DFT-HSE06 gives a neutral As vacancy (site 1 of 3) in Ga3PAs2 [C222] (24-atom cell) a computed widest gap near the Fermi level of 0.405 eV and a computed gap between filled and empty levels of 0.000 eV.

DFT-HSE06 predicts that selenium incorporated on the aluminum sublattice in Al2O3 [Pbcn] (on 1 of 16 sublattice sites) has a computed widest gap near the Fermi level of 2.166 eV, a computed gap between filled and empty levels of 2.166 eV, a net spin moment of the cell of 1 μB and a largest spin moment on one atom of 0.316 μB. In experiments on undoped Al2O3 (phase not stated), the band gap is 9.0 eV (bulk).

r²SCAN0 gives tin incorporated on the bismuth sublattice (site 2 of 2) in ScBi2InO6 [R3] (on 1 of 8 sublattice sites) (remark: doubtful) a computed widest gap near the Fermi level of 2.546 eV.

DFT-HSE06 predicts that iron incorporated on the aluminum sublattice (site 1 of 2) in In4Al2P3As3 [P3m1] (on 1 of 8 sublattice sites) has a computed widest gap near the Fermi level of 0.804 eV, a computed gap between filled and empty levels of 0.804 eV, a net spin moment of the cell of 5 μB and a largest spin moment on one atom of 3.796 μB.

DFT-PBEsol gives strontium incorporated on the barium sublattice in rhombohedral BaTiO3 (on 1 of 7 sublattice sites) a computed widest gap near the Fermi level of 2.266 eV and a computed gap between filled and empty levels of 2.266 eV. As measured, undoped BaTiO3 (perovskite, P4mm) has a band gap of 3.3 eV (approximate).

DFT-r2SCAN predicts that selenium incorporated on the germanium sublattice in argutite (GeO2) (on 1 of 16 sublattice sites) has a computed widest gap near the Fermi level of 2.158 eV and a computed gap between filled and empty levels of 2.158 eV. Measurements on undoped GeO2 (rutile, P42/mnm) find an optical gap of 5.35 eV (direct-allowed transition).

r²SCAN+D3(BJ)-ATM predicts that Si substituting for P (site 3 of 5) in In4Al2P5As [Cm] (1 in 15) has a computed widest gap near the Fermi level of 1.510 eV and a computed gap between filled and empty levels of 0.000 eV.

vdW-DF-cx gives a neutral vacant cadmium site (next to 4 Te) in Mg3Cd3STe5 [P3m1] (48-site supercell) a computed widest gap near the Fermi level of 0.584 eV and a computed gap between filled and empty levels of 0.000 eV.

r²SCANh gives yttrium incorporated on the indium sublattice (site 1 of 2) in In2GaAl5N8 [Cm] (on 1 of 4 sublattice sites) a computed widest gap near the Fermi level of 3.360 eV and a computed gap between filled and empty levels of 3.360 eV.

DFT-HSE06 gives platinum incorporated on the silicon sublattice (6-fold site) in benitoite-type BaSi4O9 (on 1 of 8 sublattice sites) a computed widest gap near the Fermi level of 5.027 eV and a computed gap between filled and empty levels of 5.027 eV.

r²SCANh predicts that TlGeVCl6 [P312] (remark: doubtful) has a computed widest gap near the Fermi level of 1.372 eV.

PBEsol+SOC gives KAgF4 [I4/mcm] a computed widest gap near the Fermi level of 3.912 eV and a computed gap between filled and empty levels of 1.812 eV.